Q: What does PET-OMAD-S (machine-learned potential) give for Ti2Pt2GeSi [R3m]?
A: The C44 is 56.16 GPa and the Poisson's ratio from the Hill-averaged bulk and shear moduli is 0.329.

Q: What does SevenNet-l3i5 (machine-learned potential) give for Y3AsS2 [Immm]?
A: The formation energy is -1.90 eV/atom.

Q: What does HSE06 give for a neutral Ir vacancy (site 2 of 3) in Y2Ir4GeSi3 [P-4m2] (30-atom cell, from the pure elements) (remark: doubtful: it includes the strain energy of another functional's geometry)?
A: The E_f is 2.91 eV.

Q: What does PBEsol give for In4Rh3 [R-3m]?
A: The formation energy is -0.40 eV/atom.

Task: estimate the LDA result for the (110) Al3CuAg4 surface [P2/m] (12.3 Å slab).
Answer: calculated band gap 0.00 eV

Q: What does LDA give for a (101) film of TaAs2 (about 10 Å thick, with P for the outermost As)?
A: The WF is 5.16 eV.

Q: What does PBEsol give for a neutral O vacancy (6-fold site) in a sheet of H2Cd2O3 (28-atom cell, from the pure elements)?
A: The E_f is 3.00 eV.

Task: estimate the HISS result for the (110) Pt3RhV2 surface [Pmm2] (4.4 Å slab).
Answer: density of states within about 0.2 eV of the Fermi energy 0.386 states/eV per atom

Task: estimate the PBEsol result for Ni3Al2 [Fdd2] (remark: without LO-TO splitting).
Answer: highest phonon wavenumber at q = 0 (without LO–TO splitting) 380 cm⁻¹

Task: estimate the HSE06+D3 result for a sheet of Sn2ZrS4Se2 [C2/m] (2 ML).
Answer: calculated band gap 1.41 eV

Q: What does rVV10 give for O-site C in zircon (ZrSiO4) (site fraction 1/24)?
A: The total spin moment m_s of the cell is 2 μ_B and the highest spin moment of any atom is 0.743 μ_B.

Task: estimate the r2SCAN+D3(BJ) result for C40 VSi2 [P6222].
Answer: formation energy -0.53 eV/atom
Experimentally, VSi2 (P6222) has a formation enthalpy of -125.52 kJ/mol (298 K).

Task: estimate the PBEsol result for Ag substituting for In in LaPtPdIn [R3m] (1 in 8).
Answer: substitution energy E_sub 0.86 eV

Task: estimate the PBEsol result for a neutral Cu interstitial in CsCaMnCl6 [C2] (27-atom cell, from the pure elements).
Answer: E_f -0.18 eV

Task: estimate the r2SCAN result for Ir3HfY2 [P4/mmm].
Answer: density of states within about 0.4 eV of the Fermi energy 0.473 states/eV per atom

Q: What does PBEsol+DMFT give for SnNb [Cmcm]?
A: The calculated band gap is 0.00 eV.

Task: estimate the r2SCAN+D3(BJ)+SOC result for the (110) ordered TiGe0.5Si1.5 surface [Pmm2] (6.7 Å slab).
Answer: density of states within about 0.2 eV of the Fermi energy 0.549 states/eV per atom

Q: What does PBEsol give for a neutral La-on-Zn antisite (site 3 of 3) in La2CuZn4Al3 [P-4m2] (30-atom cell, from the pure elements)?
A: The E_f is 1.43 eV.

Q: What does PBEsol give for the (110) RhIr2Fe surface [Pmm2] (8.7 Å slab) (remark: not the ground state)?
A: The density of states within about 0.2 eV of the Fermi energy is 1.289 states/eV per atom, the spin polarisation near the Fermi level is -9.02 % and the highest spin moment of any atom is 2.873 μ_B.

Task: estimate the r2SCAN result for Cu-site Ti in chalcostibite copper antimony disulphide [Pnma] (site fraction 1/8) (remark: doubtful: the moment doesn't fit the electron count, so bands are partly filled on this k-mesh).
Answer: total spin moment m_s of the cell 0.778 μ_B and highest spin moment of any atom 0.617 μ_B

Task: estimate the r2SCAN result for the (001) surface of SrRhAs [P213] (6.5 Å film).
Answer: average distance from each atom to its closest neighbor 2.524 Å, slab thickness d between the centres of the outermost atoms 4.976 Å and shortest interatomic distance 2.332 Å

Task: estimate the LDA result for CuIrBa2 [R3m].
Answer: density of states within about 0.4 eV of the Fermi energy 0.624 states/eV per atom

Task: estimate the PET-MAD-S 1.6 (machine-learned potential) result for V3C2 [P4/mbm].
Answer: atomic volume 9.1 Å^3/atom

Task: estimate the BEEF-vdW result for Cr4Mo [I4/m].
Answer: density of states within about 0.2 eV of the Fermi energy 0.754 states/eV per atom